* BaCoNiAs2 (space group I-4m2, #119): PBE unit-cell edge length a 4.024 Å, lattice parameter c 12.49 Å, mass per unit volume 6.650 g/cm3, average nearest-neighbour interatomic distance 2.571 Å, smallest interatomic separation 2.361 Å
* Ni (space group Fm-3m), (001) surface, 10.4 Å film: PBE vacuum work function 4.9 eV; vs measured: work function 5.22 eV ((001) face)